Zr5YO12 (space group P1, No. 1) by r2SCAN, with HSE06's ε∞ => wavenumber of the highest vibrational mode at the Brillouin zone center with TO–LO splitting 765 cm^-1, maximum principal refractive index n_max 2.39